- Au5Ag4In3 (Cm), neutral Au-on-Ag antisite (next to 3 Ag, 6 Au and 3 In), 36-atom cell: r2SCAN meta-GGA (remark: doubtful) N(E) within ~0.4 eV of E_F 0.253 states/eV per atom
- Ag5Al2 (R-3m), (10-11) surface, 7.5 Å film: vdW-DF-C09 (remark: doubtful: it includes the strain energy of another functional's geometry) specific surface energy 1.37 J/m^2
- magnesium boron nitride (Mg3BN3) (P4/mmm), Ge_B center, 1 in 8: HSE12s (remark: doubtful) M_tot per cell 0.998 μB
- I4InNaRb2 (P2/m), Te_I center (next to 2 In, 1 Na and 3 Rb), 1 in 16: N12 calculated largest gap near E_F 2.193 eV, calculated energy gap between occupied and unoccupied states 0.070 eV
- Ca3Ag2Zn2P4 (P-3m1), neutral Ag-on-P antisite (3-fold site), 33-atom cell: DFT (PBEsol) N(E) within ~0.4 eV of E_F 0.242 states/eV per atom
- Heusler Co2FeGa, Na_Fe center, 1 in 8: r2SCAN meta-GGA substitutional energy 3.59 eV
- Pd4RhZn5 (P4/mmm): vdW-DF3-opt1 N(E) within ~0.4 eV of E_F 0.284 states/eV per atom
- FePt2, thin (10-10)-oriented layer, about 13 Å thick, with Ru for the outermost Fe: HSE06 hybrid DFT calculated bandgap energy 0.00 eV
- MoSi8W3 (P4/mmm), neutral V_W center (site 1 of 2), 48-atom cell: r2SCAN meta-GGA N(E) within ~0.4 eV of E_F 0.143 states/eV per atom
- cotunnite HfO2 (Pnma), Lu substituting for Hf, 1 in 8: r2SCAN meta-GGA (remark: doubtful: the moment doesn't fit the electron count, so bands are partly filled on this k-mesh) M_tot per cell 0.680 μB, maximum local spin moment 0.084 μB
- PtPdTe3Se, neutral Se vacancy in a sheet, 24-atom cell: HSE06 hybrid DFT N(E) within ~0.4 eV of E_F 0.295 states/eV per atom
- Sr2PtNiO6 (R-3), (11-20) surface, 8.3 Å film: HSEsol (remark: doubtful) calculated minimum vertical band gap 0.436 eV
- Nb4WCr3N4 (Amm2): PBEsol+DMFT maximum long-time d-shell magnetic moment in the paramagnetic phase 0.118 μB, max. d-shell μ_inst 1.946 μB
- MoSi10Ta2W2 (Fmm2), neutral Mo_Ta center (site 1 of 2), 45-atom cell: r2SCAN meta-GGA average outward movement of the atoms coordinating the defect site -0.020 Å, max. displacement of host atoms 0.031 Å
- AlMn5 (Cmmm), (100) surface, 5.8 Å film: PBEsol+DMFT maximum long-time d-shell magnetic moment in the paramagnetic phase 3.418 μB, max. d-shell μ_inst 3.606 μB
- N3NbTiZr (C2/c), (010) surface, 9.3 Å film: DFT (PBEsol) specific surface energy 2.57 J/m^2
- FrCuF3 (I4/mcm): vdW-DF2 elastic stiffness coefficient c44 20.13 GPa, Poisson's ratio (Voigt–Reuss–Hill average) 0.287, polycrystalline P-wave velocity 2.905 km s⁻¹, polycrystalline transverse sound velocity 1.587 km s⁻¹, Debye temperature derived from elastic moduli 197.5 K
- C3TaVW (P3m1), Ti_V center, 1 in 4: DFT (PBEsol) N(E) within ~0.4 eV of E_F 0.432 states/eV per atom
- CuNi3Ti2 (P-3m1), (11-20) surface, 8.3 Å film: EAM (force field) specific surface energy 1.63 J/m^2
- IrNb3Pt2 (P4/mmm): PET-OMAD-S (machine-learned potential) formation energy from the elements -0.61 eV atom⁻¹
- FePt14Ti (P4/mmm), neutral V_Pt center (site 4 of 5), 32-atom cell: PBEsol+DMFT (remark: doubtful: differences from other cells or methods may come from unequal k-meshes, smearings or other settings) maximum long-time d-shell magnetic moment in the paramagnetic phase 2.853 μB, max. d-shell μ_inst 2.999 μB
- S4Zr5 (I4/m): r2SCAN meta-GGA cell volume per atom 20.6 Å³ per atom
- HfNb2Sn2Zr (Fmm2): PET-OMat-S (machine-learned potential) cell volume per atom 21.3 Å³ per atom
- Ta2Nb2C3 (R-3m), (11-20) surface, 7.8 Å film: HSE06 hybrid DFT (remark: doubtful: it includes the strain energy of another functional's geometry) specific surface energy 3.59 J/m^2